Computed values

Compound; Symmetry; System; Theory; Result
OsCd2C6N6; P-31m; S substituting for N, 1 in 18; mBEEF; "net spin moment of the cell 1 μB; largest spin moment on one atom 0.348 μB"
monoclinic Hf₂S₅Sn₂Te₃; Cm; neutral Sn self-interstitial, periodic cell with 36 atoms; LDA; density of states within about 0.4 eV of the Fermi level 0.227 states/eV per atom
Zn2SnGeN4; Pmn21; P substituting for N (site 1 of 3), 1 in 16; B3LYP; "calculated widest gap near the Fermi level 1.598 eV; calculated gap between filled and empty levels 1.598 eV"
monoclinic GeTe₆Ti; C2/m; -; PET-OMat-S+D3(BJ) (machine-learned potential); volume 28.2 Å³ per atom